r²SCAN+rVV10 + harmonic transition-state theory on rescaled r²SCAN geometries and vibrations predicts that diffusion of interstitial Br in CoSi (P2₁3) (on the way Br takes a site of Co and pushes that atom out) (remark: not checked against measurements; the small cell strains the interstitial, raising its energy; the small cell strains the saddle, raising its energy; one saddle of the network is mostly a move of host atoms, with an assumed prefactor; an unconverged hop may be higher; most of the impurity would be trapped at vacancies, so a measured diffusivity would be lower) has a log10 of the diffusivity in m²/s (100 °C) of -20.9, a log10 of the diffusivity in m²/s (400 °C) of -14.9, a log10 of the diffusivity in m²/s (800 °C) of -12.1, an activation energy of diffusion (Arrhenius slope at 400 °C) of 0.99 eV and a log10 of the diffusion prefactor D0 in m²/s (400 °C) of -7.5.
r²SCAN+rVV10 + harmonic transition-state theory on rescaled r²SCAN geometries and vibrations predicts that diffusion of interstitial Br in Ta₂N (P3̄1m) (in the slowest direction, along [001]) (remark: not checked against measurements; the lowest interstitial has a host atom off its site, which may take a high barrier to reach; in the undisturbed crystal it would dissolve less, bind to vacancies more strongly and perhaps move faster; the small cell strains the interstitial, raising its energy; the small cell strains the saddle, raising its energy; most of the impurity would be trapped at vacancies, so a measured diffusivity would be lower; reaching this path from the most stable site may cost more) has a log10 of the diffusivity in m²/s (100 °C) of -38.6, a log10 of the diffusivity in m²/s (400 °C) of -24.5, a log10 of the diffusivity in m²/s (800 °C) of -18.0, an activation energy of diffusion (Arrhenius slope at 400 °C) of 2.34 eV and a log10 of the diffusion prefactor D0 in m²/s (400 °C) of -7.0.
PBEsol + harmonic transition-state theory on rescaled r²SCAN geometries and vibrations predicts that diffusion of interstitial F in ZrC (Fm3̄m) (at rest F takes a site of C and pushes that atom out) (remark: not checked against measurements; most of the impurity would be trapped at vacancies, so a measured diffusivity would be lower; reaching this path from the most stable site may cost more) has a log10 of the diffusivity in m²/s (100 °C) of -53.0, a log10 of the diffusivity in m²/s (400 °C) of -32.8, a log10 of the diffusivity in m²/s (800 °C) of -23.4, an activation energy of diffusion (Arrhenius slope at 400 °C) of 3.36 eV and a log10 of the diffusion prefactor D0 in m²/s (400 °C) of -7.6.
RPBE + harmonic transition-state theory on rescaled r²SCAN geometries and vibrations predicts that an extra O atom in amorphous NbN (mean over cells, no tunneling) (remark: not checked against measurements; a most stable site has a host atom moved to another place, and a lower one may have been missed; a cell of the glass isn't fully settled; the settled glass's own saddles weren't calculated, which makes the barrier unsure; for H in metallic glasses such barriers are mostly above the measured ones; a learned potential made the glass; may be off by several orders of magnitude) has a log10 of the diffusivity in m²/s (25 °C) of -49.6, a log10 of the diffusivity in m²/s (100 °C) of -41.0 and a log10 of the diffusivity in m²/s (400 °C) of -25.8.